At the vdW-DF3-opt2 level, CsAgCl3 in I4/mmm shows a density of 4.27 g/cm³, an energy above competing phases of -36 meV/atom and a states at Fermi level of 0.19 per eV per atom.

At the anisotropic Eliashberg theory in r2SCAN level, Sc4Se3S in R-3m shows a superconducting temperature by anisotropic Eliashberg theory in r2SCAN of 3.4 K.

According to DFT-r2SCAN, Lu3Ni4Ir2B3 in C2 has a volume of 13.6 Å³/atom.

At the linear response in PBEsol level, Rh3SnH in Pm-3m shows an electron-phonon coupling λ of 0.36.

According to linear response in PBEsol, Nb2Be3 in Fdd2 has an electron-phonon coupling λ of 0.52.

According to the Bethe-Salpeter equation (on r2SCAN's bands), SiHBr in P2_1/m has a binding energy of the lowest singlet exciton by the Bethe-Salpeter equation of 0.785 eV, a height of the first bright exciton above the lowest singlet of 0.000 meV, a total oscillator strength of the first bright exciton of 0.92 per nm³, a best-polarised oscillator strength of the first bright exciton of 2.8 per nm³ and a height of the lowest singlet exciton above the lowest triplet of 201.3 meV.

At the r2SCAN with independent particles and HSE06's gap, at 589 nm level, Na3Hg6Sn4F23 in C2 shows a birefringence at 589 nm, if that lies below the direct gap of 0.659 and a refractive index at 589 nm, if that lies below the direct gap of 1.88.

According to DFT-r2SCAN, CaTiN2 in P63/mmc has a net moment of 0.00 μB/atom.